Al3NP2 (space group Imm2), O_N, 1 in 9 by r2SCAN (remark: doubtful: a label or description may not fit the structure that was computed) → mean distance from the doped site to its 4 nearest neighbours 2.179 Å
ZrTiSi (space group P31m), neutral V_Zr, 27-atom cell by r2SCAN → density of states within about 0.4 eV of the Fermi level 0.756 states/eV per atom
hexagonal NiSe by vdW-DF3-opt1 → calculated band gap 0.00 eV
Cu2SnS2Se (space group Cmc21), (110) face, 17.3 Å film by N12-SX → electron affinity 4.55 eV